First-principles data

crystal & space group & case & method & remark & result \\
\hline
Cd₅S₃SeTe (112̄0) surface & R3m & 6.4 Å film & PBE & - & valence band maximum below the vacuum level 5.6 eV \\
Mg2MnB6 & C2/m & (001) surface, 18.6 Å film & PBE & doubtful: the result may have an error that comes from the set-up or the analysis & largest atomic spin magnetic moment 2.612 Bohr magnetons \\